[DFT-PBEsol] dysprosium-doped wurtzite AlN (4.17% of cation sites), fully relaxed, single Al₄₆Dy₂N₄₈ SQS (remark: not checked against measurements): lattice constant a = 3.141 Å, lattice constant c = 5.013 Å